DFT results

compound	symmetry	functional	S 3p-band center vs. VBM (occupied states) [eV]
CsAsS2	#15	r2SCAN+rVV10	-2.04